First-principles data

We ran MACE-MPA-0 (machine-learned potential) on tetragonal Ge3C (space group P-4m2, tetragonal) and found that its highest zone-centre vibration of the computed cell is 478.2 cm⁻¹ and its energy of mixing from Ge and C in the Fd-3m structure is 417.9 meV/atom.